KGaF3 [No. 2] / PBEsol / mean electronic dielectric constant ε∞: 2.217 / directionally averaged long-wavelength refractive index: 1.489
Ba5SrSSe3Te2 [No. 8] / r²SCAN / mean electronic dielectric constant ε∞: 4.926 / directionally averaged long-wavelength refractive index: 2.220
FrNaHgS2 [No. 119] / PBEsol (remark: doubtful) / mean electronic dielectric constant ε∞: 6.198 / directionally averaged long-wavelength refractive index: 2.490
Cs3HF2 [No. 164] / PBEsol / mean electronic dielectric constant ε∞: 2.668 / directionally averaged long-wavelength refractive index: 1.633 / birefringence Δn (ne − no): -0.002